Calculated properties

crystal & system & theory & remark & k$_{B}$ T² d ln k$_{des}$/dT for molecular desorption at 400 °C [eV] & log10 k$_{des}$ (k$_{des}$ in s⁻¹) for desorption of the intact molecule at 250 °C & log10 k$_{des}$ (k$_{des}$ in s⁻¹) for desorption of the intact molecule at 400 °C & log10 k$_{des}$ (k$_{des}$ in s⁻¹) for desorption of the intact molecule at 550 °C \\
\hline
bare TiN(100) & MoF6 adsorbed on a full inhibitor layer of butanethiol (bound by BuSH → C4H9S* + ½ H2; 5.6 per nm²), 1.78 nm² cell & transition-state theory on optB88-vdW//r2SCAN+rVV10 & not checked against measurements; its electronic state is in doubt; the adsorbed precursor is ionized, so this holds only at about one per cell; the reference layer relaxed to a lower form; with estimated vibrations & 0.77 & 7.8 & 9.5 & 10.6 \\